Simulation summary

According to r²SCAN + Kubo-Greenwood on PBEsol geometries, randomly placed S atoms on Ru sites in Ru (P63/mmc) (6.2 per 100 lattice sites, atoms at rest, averaged over directions) has a residual (zero-temperature) resistivity of 49.2 micro-ohm cm and a specific residual resistivity of the defects ρ0/c of 7.9 μΩ cm per % of sites.
According to PBEsol + Kubo-Greenwood, a-Mo45Si30O25 (quenched from the melt, no thermal motion) (remark: the same calculation in r2SCAN missed its lab check on glasses; its elements have begun to separate, so it may depend on the cell's size; a learned potential made the glass) has a residual electrical resistivity ρ_res of 278 micro-ohm cm.
At the PBEsol + Kubo-Greenwood level, randomly placed Al atoms on Si sites in TiSi2 (Fddd) (6.2 per 100 lattice sites, or 9% of the Si sites, atoms at rest, averaged over directions) shows a residual (zero-temperature) resistivity of 16.3 micro-ohm cm and a specific residual resistivity of the defects ρ0/c of 2.6 μΩ cm per % of sites.
At the LDA + Kubo-Greenwood on PBEsol geometries level, a random distribution of Ga on the Ir sublattice of iridium (Ir) (Fm-3m, #225) (c = 12.0/100 per lattice site, no phonons, direction-averaged) shows a residual (zero-temperature) resistivity of 50.6 micro-ohm cm and a specific residual resistivity of the defects ρ0/c of 4.2 μΩ cm per % of sites.
At the PBEsol + Kubo-Greenwood level, a random distribution of W on the Rh sublattice of elemental rhodium (Rh) (Fm-3m, #225) (c = 2.9/100 per lattice site, no phonons, direction-averaged) shows a residual (zero-temperature) resistivity of 6.8 micro-ohm cm and a specific residual resistivity of the defects ρ0/c of 2.4 μΩ cm per % of sites.
At the PBEsol + Kubo-Greenwood level, a-Ir60Ta15N25 (quenched from the melt, no thermal motion) (remark: the same calculation in r2SCAN missed its lab check on glasses; its elements have begun to separate, so it may depend on the cell's size; a learned potential made the glass) shows a residual electrical resistivity ρ_res of 173 micro-ohm cm.
According to PBEsol + Kubo-Greenwood, a-Ta48C12N40 (quenched from the melt, no thermal motion) (remark: the same calculation in r2SCAN missed its lab check on glasses; the true value may be far higher, owing to localization; some light atoms bonded to each other; a learned potential made the glass) has a residual electrical resistivity ρ_res of 287 micro-ohm cm.
According to r²SCAN + Kubo-Greenwood on PBEsol geometries, a random distribution of Ge on the Cu sublattice of copper (Cu) (Fm-3m, #225) (c = 2.9/100 per lattice site, no phonons, direction-averaged) has a residual (zero-temperature) resistivity of 7.6 micro-ohm cm and a specific residual resistivity of the defects ρ0/c of 2.6 μΩ cm per % of sites.
According to LDA + Kubo-Greenwood on PBEsol geometries, a random distribution of Sn on the Al sublattice of aluminium (Al) (Fm-3m, #225) (c = 25.0/100 per lattice site, no phonons, direction-averaged) (remark: the lattice partly rebuilt itself on relaxing; a cell changed shape, which a film might not allow) has a residual (zero-temperature) resistivity of 18.0 micro-ohm cm and a specific residual resistivity of the defects ρ0/c of 0.72 μΩ cm per % of sites.
At the PBEsol + Kubo-Greenwood level, a random distribution of Ru on the Cu sublattice of copper dialuminide (CuAl2) (I4/mcm, #140) (c = 6.2/100 per lattice site, or 19% relative to Cu sites only, static ions, directional average) shows a residual (zero-temperature) resistivity of 33.4 micro-ohm cm and a specific residual resistivity of the defects ρ0/c of 5.4 μΩ cm per % of sites.
According to r²SCAN + Kubo-Greenwood on PBEsol geometries, amorphous Ni72Al18N10 (melt-quenched, begun with parallel moments, atoms at rest, two spin channels in parallel) (remark: the same calculation in PBEsol missed its lab check on glasses; spin mixing could raise it; this functional tends to overestimate metals' moments; a learned potential made the glass) has a residual electrical resistivity ρ_res of 131 micro-ohm cm.
At the LDA + Kubo-Greenwood on PBEsol geometries level, a random distribution of Cl on the Si sublattice of nickel disilicide (NiSi2) (Fm-3m, #225) (c = 12.1/100 per lattice site, or 18% relative to Si sites only, static ions, directional average) (remark: the lattice partly rebuilt itself on relaxing; a cell changed shape, which a film might not allow) shows a residual (zero-temperature) resistivity of 203 micro-ohm cm and a specific residual resistivity of the defects ρ0/c of 17 μΩ cm per % of sites.
According to PBEsol + Kubo-Greenwood, a random distribution of interstitial nitrogen in Ru2Al3 (I4/mmm, #139) (c = 6.0/100 per lattice site, no phonons, direction-averaged) (remark: not checked against measurements; over 15% unsure, as the sampled cells differ; the true value may be far higher, owing to localization) has a residual (zero-temperature) resistivity of 313 micro-ohm cm and a specific residual resistivity of the defects ρ0/c of 52 μΩ cm per % of sites.
According to LDA + Kubo-Greenwood on PBEsol geometries, randomly placed Ti atoms on Zr sites in ZrN (Fm-3m) (2.9 per 100 lattice sites, or 6% of the Zr sites, atoms at rest, averaged over directions) has a residual (zero-temperature) resistivity of 1.3 micro-ohm cm and a specific residual resistivity of the defects ρ0/c of 0.45 μΩ cm per % of sites.
At the r²SCAN + Kubo-Greenwood on PBEsol geometries level, a random distribution of Cl on the Si sublattice of nickel monosilicide (NiSi) (Pnma, #62) (c = 6.2/100 per lattice site, or 12% relative to Si sites only, static ions, directional average) shows a residual (zero-temperature) resistivity of 146 micro-ohm cm and a specific residual resistivity of the defects ρ0/c of 23 μΩ cm per % of sites.
According to r²SCAN + Kubo-Greenwood on PBEsol geometries, randomly placed interstitial O atoms in Co2Si (Pnma) (3.1 per 100 lattice sites, begun with parallel moments, atoms at rest, averaged over directions, two spin channels in parallel) (remark: not checked against measurements; may be somewhat high, as the method gives the perfect crystal a resistivity too; spin mixing could raise it; unreliable and perhaps mostly an artifact, as the method gives even the perfect crystal a sizable resistivity; the host has few or slow carriers, so it may be off severalfold; any ferromagnetism of this host is weak, and may not be real; this functional tends to overestimate metals' moments) has a residual (zero-temperature) resistivity of 128 micro-ohm cm and a specific residual resistivity of the defects ρ0/c of 41 μΩ cm per % of sites.
At the PBEsol + Kubo-Greenwood level, a-Ti60W15N25 (quenched from the melt, no thermal motion) (remark: the same calculation in r2SCAN missed its lab check on glasses; a learned potential made the glass) shows a residual electrical resistivity ρ_res of 184 micro-ohm cm.
According to PBEsol + Kubo-Greenwood, randomly placed Ga atoms on Ta sites in Ta (Im-3m) (3.0 per 100 lattice sites, atoms at rest, averaged over directions) has a residual (zero-temperature) resistivity of 16.4 micro-ohm cm and a specific residual resistivity of the defects ρ0/c of 5.5 μΩ cm per % of sites.
According to r²SCAN + Kubo-Greenwood on PBEsol geometries, randomly placed Sb atoms on W sites in W (Im-3m) (12.0 per 100 lattice sites, atoms at rest, averaged over directions) (remark: spin-orbit coupling, which is left out, would probably raise it) has a residual (zero-temperature) resistivity of 118 micro-ohm cm and a specific residual resistivity of the defects ρ0/c of 9.8 μΩ cm per % of sites.
At the r²SCAN + Kubo-Greenwood on PBEsol geometries level, randomly distributed Ni vacancies in trinickel aluminide (Ni3Al) (Pm-3m, #221) (defects on 5.8 out of 100 sites in the crystal or 8% of nickel positions, ferromagnetic start, no atomic motion, orientational average, majority and minority spins conducting in parallel) (remark: the extrapolation to zero broadening is over 20% unsure; spin mixing could raise it; spin-orbit coupling, which is left out, would probably raise it; any ferromagnetism of this host is weak, and may not be real; this functional tends to overestimate metals' moments) shows a residual (zero-temperature) resistivity of 38.7 micro-ohm cm and a specific residual resistivity of the defects ρ0/c of 6.7 μΩ cm per % of sites.
According to PBEsol + Kubo-Greenwood, a-Ta36Ti54N10 (quenched from the melt, no thermal motion) (remark: the same calculation in r2SCAN missed its lab check on glasses; a learned potential made the glass) has a residual electrical resistivity ρ_res of 146 micro-ohm cm.
According to LDA + Kubo-Greenwood on PBEsol geometries, a random distribution of interstitial oxygen in vanadium disilicide (VSi2) (P6_222, #180) (defect-to-lattice-site ratio 12.2:100, initial spin moments aligned parallel, no thermal displacements, directional average, majority and minority spin channels as parallel resistors) (remark: not checked against measurements; spin mixing could raise it; the true value may be far higher, owing to localization; the host has few or slow carriers, so it may be off severalfold; the interstitials may not be on their most stable site; another site could change it twofold or more) has a residual (zero-temperature) resistivity of 306 micro-ohm cm and a specific residual resistivity of the defects ρ0/c of 25 μΩ cm per % of sites.
At the PBEsol + Kubo-Greenwood level, a random distribution of F on the Ir sublattice of IrAl (Pm-3m, #221) (c = 11.8/100 per lattice site, or 24% relative to Ir sites only, static ions, directional average) (remark: spin-orbit coupling, which is left out, would probably raise it; the lattice partly rebuilt itself on relaxing; not fully relaxed) shows a residual (zero-temperature) resistivity of 178 micro-ohm cm and a specific residual resistivity of the defects ρ0/c of 15 μΩ cm per % of sites.